Task: estimate the PBEsol result for ZrV₂Ga₄(101) (I4/mmm) (4.0 Å thick film).
Answer: density of states within about 0.2 eV of the Fermi level 0.931 states/eV per atom

Q: What does PBEsol give for the (010) surface of Sr3Al2Ge2 (Immm) (12.0 Å film)?
A: The density of states within about 0.2 eV of the Fermi level is 0.454 states/eV per atom.

Task: estimate the r²SCAN result for the (100) surface of MgRh2Zn2 (P4/mbm) (13.8 Å film).
Answer: density of states within about 0.2 eV of the Fermi level 0.405 states/eV per atom

Q: What does r²SCAN give for a (100)-oriented film of Y₈Ti (approx. thickness: 10 Å, orientation: {110} (parent cubic basis), substitution: Sc for outermost Y)?
A: The density of states within about 0.2 eV of the Fermi level is 1.872 states/eV per atom.

Task: estimate the r²SCAN result for Ni2AsSe2 (P63/mmc).
Answer: density of states within about 0.2 eV of the Fermi level 0.450 states/eV per atom

Q: What does r2SCAN+SOC give for HfPd2Cu (Pmmn)?
A: The density of states within about 0.2 eV of the Fermi level is 0.388 states/eV per atom.

Task: estimate the r²SCAN result for the (010) surface of Mo2SiGe3 (Cm) (9.8 Å film).
Answer: density of states within about 0.2 eV of the Fermi level 0.534 states/eV per atom

Task: estimate the MS1 result for Sc₄Pd₂AuGa(101̄0) (R3̄m) (5.4 Å thick film).
Answer: density of states within about 0.2 eV of the Fermi level 0.726 states/eV per atom

Q: What does BEEF-vdW give for ScCu₂Si (Cmcm)?
A: The density of states within about 0.2 eV of the Fermi level is 0.431 states/eV per atom.

Task: estimate the MS-B86bl result for MoFe₄ (I4/m) (remark: doubtful).
Answer: density of states within about 0.2 eV of the Fermi level 0.622 states/eV per atom, spin polarisation near the Fermi level 11.53 % and largest spin moment on one atom 2.258 μB

Q: What does PBEsol give for YNiIn₂ (Cmcm)?
A: The density of states within about 0.2 eV of the Fermi level is 0.482 states/eV per atom.

Task: estimate the r²SCAN result for the (010) surface of CaCuIn2 (Cmcm) (5.3 Å film) (remark: doubtful: the average over energy may be far from the value at the Fermi level itself, and can even change the other way).
Answer: density of states within about 0.2 eV of the Fermi level 0.533 states/eV per atom

Q: What does r2SCAN+SOC give for Sc₂Cu₂Sn (P4/mbm)?
A: The density of states within about 0.2 eV of the Fermi level is 0.415 states/eV per atom.

Q: What does BLYP give for the (001) surface of WPt12 (Im-3) (3.7 Å film)?
A: The density of states within about 0.2 eV of the Fermi level is 1.702 states/eV per atom.

Q: What does HSE06 give for YTaGe(100) (P4/nmm) (10.0 Å thick film)?
A: The density of states within about 0.2 eV of the Fermi level is 0.596 states/eV per atom.

Q: What does PBEsol give for IrPdSi₂ (Pmc2₁)?
A: The density of states within about 0.2 eV of the Fermi level is 0.205 states/eV per atom.